crystal  space group  method  remark  mixing energy relative to Ba2IrCuO6 and Ba2IrCuS6 in the I4/m structure [meV per atom]
Ba2IrCuS5O  Cm  GGA-PBEsol  doubtful: the cell and its end members may not have kept one structure  53.23